Computed values

## Ti4RhPd (space group P4/mmm)
LAK results
electronic DOS in a window of about ±0.4 eV centered on the Fermi energy: 0.614 states/eV per atom

## Rb2RhCo2S4 (space group Fmmm), (110) surface plane, 9.8 Å film
PBEsol results
CBM depth below vacuum: 3.50 eV

## Cd2InVAs4 (space group I-4), titanium on the vanadium site (Ti_V), 1 in 4
PET-OMAD-S (machine-learned potential) results
ΔE_sub: -0.80 eV

## Gd2OS2 (space group P21/c)
HISS results
max. atomic spin moment ms: 6.934 μB